4H-SiC (P63mc), Ba on C's site, on the 2b site with 4 Si neighbours at a mean 1.88 Å | r2SCAN meta-GGA | Ba–Si nearest-neighbour bond length for charge 0 2.77 Å | off-center displacement of Ba (charge state 0) 0.07 Å | Ba–Si nearest-neighbour bond length for charge -1 2.75 Å | off-center displacement of Ba (charge state -1) 0.07 Å | Ba–Si nearest-neighbour bond length for charge -2 2.79 Å | off-center displacement of Ba (charge state -2) 0.05 Å